## Pd4Cu3Al2 (P-3m1)
HSE results
remark: doubtful: it includes the strain energy of another functional's geometry
enthalpy of formation: -0.67 eV per atom

## PdP2S6 (C2)
rVV10 results
enthalpy of formation: -0.28 eV per atom

## In1 Pd2 Sn1 Sr1 (P4/nmm)
HSE results
remark: doubtful: it includes the strain energy of another functional's geometry
enthalpy of formation: -0.79 eV per atom

## Pd3 Se1 Te3 (Cm)
r2SCAN+SOC results
remark: doubtful: it includes the strain energy of another functional's geometry
enthalpy of formation: -0.33 eV per atom